Calculated properties

Calculations on Me-amd* + CH3OH* → HMe-amd* + CH3O* on the Ru(10-11) surface (HMe-amd: N,N'-dimethylacetamidine, Me-amd: N,N'-dimethylacetamidinate) with harmonic transition-state theory on r²SCAN+rVV10//rev-vdW-DF2 (remark: the same calculation in rev-vdW-DF2 missed its lab check on barriers) yield a log10 of the forward rate constant in s⁻¹ (200 °C, per site at unit coverages) of 9.0, a log10 of the forward rate constant in s⁻¹ (300 °C, per site at unit coverages) of 9.5, a log10 of the forward rate constant in s⁻¹ (400 °C, per site at unit coverages) of 9.8 and a log10 of the backward rate constant in s⁻¹ (300 °C, per site at unit coverages) of 6.3.